Computed values

## 4H-carborundum, Al-on-C substitution, polytype 4H, C h-site, defect charge +1, spin 2S = 2, no carrier-phonon scattering, N_def = 1×10²⁰ cm⁻³, orientational average
r2SCAN + T-matrix and Boltzmann transport results
remark: this method missed its lab check on dopants that give free carriers; the defect's scattering is probably a little low; leaves out scattering by the defect's spin or reorientation
relative reduction in κ_ph (300 K): 63 %
defect contribution to the thermal resistivity at 300 K: 3.9 m K/kW